DFT results

We ran HSE06 hybrid DFT on substitutional B on the S site in galena (PbS) [Fm3̄m] and found that its r_min(B–S), charge state q = +3 is 1.79 Å, its off-center displacement of B (charge state +3) is 3.06 Å, its r_min(B–Pb), charge state q = -3 is 2.61 Å and its off-center displacement of B (charge state -3) is 0.00 Å.